DFT results

HSE06 hybrid DFT predicts that substitutional Ga on the Al site next to substitutional C on the O site in alpha-Al2O3 (q = 0, S = 1, approximate C1 symmetry) has a net spin magnetization summed over all Al sites of 0.17 electrons, a net spin magnetization summed over all C sites of 1.43 electrons, a net spin magnetization summed over all Ga sites of 0.03 electrons and a net spin magnetization summed over all O sites of 0.38 electrons.

PBEsol on HSE06 geometries predicts that Na on Al's site in wurtzite AlN (P63mc) (charge 0, spin 1, about Cs symmetry) has a net spin magnetization summed over all Al sites of 0.04 electrons, a net spin magnetization summed over all N sites of 1.91 electrons and a net spin magnetization summed over all Na sites of 0.05 electrons.

r2SCAN on HSE06 geometries gives substitutional W on the Hf site next to substitutional Al on the Hf site in monoclinic HfO2 (0 charge state, S = 1/2, symmetry close to C1) a net spin magnetization summed over all Al sites of 0.00 electrons, a net spin magnetization summed over all Hf sites of 0.05 electrons, a net spin magnetization summed over all O sites of 0.23 electrons and a net spin magnetization summed over all W sites of 0.73 electrons.

DD-PBE0 on HSE06 geometries predicts that Al on Si's site next to Mg on Si's site in 4H-SiC (P63mc) (4H polytype, charge 0, spin 3/2, on the hexagonal site of Si and the quasi-cubic site of Si, about Cs symmetry) has a net spin magnetization summed over all Al sites of 0.01 electrons, a net spin magnetization summed over all C sites of 2.73 electrons, a net spin magnetization summed over all Mg sites of 0.15 electrons and a net spin magnetization summed over all Si sites of 0.11 electrons.

HSE06 hybrid DFT gives substitutional Ti on the Hf site next to substitutional Al on the Si site in zircon-type HfSiO4 (q = +1, S = 1, approximate C1 symmetry) a net spin magnetization summed over all Al sites of -0.01 electrons, a net spin magnetization summed over all Hf sites of -0.02 electrons, a net spin magnetization summed over all O sites of 2.07 electrons, a net spin magnetization summed over all Si sites of -0.01 electrons and a net spin magnetization summed over all Ti sites of -0.04 electrons.

HSE06 hybrid DFT gives substitutional N on the O site next to substitutional Al on the In site in bixbyite In2O3 (#206) (0 charge state, spin-1/2, at the In site with 6 O neighbors at an average distance of 2.18 Å, near-C1 symmetry) a net spin magnetization summed over all Al sites of -0.01 electrons, a net spin magnetization summed over all In sites of 0.01 electrons, a net spin magnetization summed over all N sites of 0.83 electrons and a net spin magnetization summed over all O sites of 0.17 electrons.

r2SCAN on HSE06 geometries gives substitutional Be on the Ga site next to substitutional Al on the Ga site in β-Ga2O3 (#12) (charge +1, spin 1, on the Ga site with 4 O at a mean 1.84 Å and the Ga site with 6 O at a mean 2.00 Å, about C1 symmetry) a net spin magnetization summed over all Al sites of 0.00 electrons, a net spin magnetization summed over all Be sites of -0.02 electrons, a net spin magnetization summed over all Ga sites of -0.04 electrons and a net spin magnetization summed over all O sites of 2.06 electrons.